Simulation summary

compound	case	theory	remark	energy change on adding nitrogen to the stoichiometric interface from N₂ at 0 K, no correction applied [eV per N added]
a shorted capacitor of wurtzite AlN (0001) between Ti-ended TiN(111) electrodes	8 cation planes thick, rock-salt TiN strained to fit the film, abrupt single-domain model, with 1 N added for each outermost cation at its top interface, polarized away from the top interface	spin-polarized r²SCAN+rVV10 on geometries relaxed without spin	not checked against measurements; an electrode reconstructed; includes any change in the interface's reconstruction	-0.88